Computed values

1. HfPdCu4 (#216): PBEsol electron-phonon resistivity at 300 K 20.1 μΩ·cm
2. Sc2PbTiO6 (#146), +3.6% biaxial strain in the (0001) plane, other dimensions held: r2SCAN lowest ω_opt(Γ) (< 0 if imaginary) 56.69 cm-1, one-third of the trace of the high-frequency dielectric tensor 5.540, directionally averaged long-wavelength refractive index 2.354, optical anisotropy Δn (ne − no) -0.126
3. Pb3Sn2Se2Te3 (#160): PBEsol cell volume per atom 30.4 Å3/atom
4. Mo4B2SnGe (P-6m2): r2SCAN-L mean density of states in a window of roughly ±0.2 eV centred on EF 0.517 states/eV per atom
5. rock-salt ZnO (Fm-3m), -1.5% uniaxial strain along [111], other dimensions held: HISS computed E_gap 3.90 eV; vs expt.: unstrained ZnO (hexagonal): band gap 3.3 eV (298 K, direct, approximate)
6. In3AlN3Sb (#156): HSE06 cell volume per atom 18.1 Å3/atom
7. Mg2SnSe4 (#121): PBEsol direction-averaged hole mass mh (harmonic mean) 0.530 mₑ, G_VRH 10.77 GPa, Hill Young's modulus EH 28.17 GPa, elastic stiffness constant C11 32.58 GPa, elastic stiffness constant C12 15.02 GPa
8. YZr2Rh3 (#123): r2SCAN mass density 8.648 g/cc, ⟨dNN⟩ 2.827 Å, lattice parameter along the a axis 3.265 Å, unit-cell edge length c 10.45 Å, ⟨dNN⟩ (Zr site, 8-fold coordination) 2.808 Å
9. CsRbHOCl (P1): r2SCAN+D3(BJ) cell volume per atom 26.6 Å3/atom
10. α-cristobalite SiO2 (P41212), -1% biaxial strain in the (110) plane: HSE06 strain along the (110) plane normal -0.083 %
11. Mg2YSi2 (I4/mmm): PET-MAD-S 1.6 (machine-learned potential) formation energy -0.43 eV per atom
12. Al4P3As (I-42m), -1.2% uniaxial strain along [001]: PBEsol cell volume per atom 21.0 Å3/atom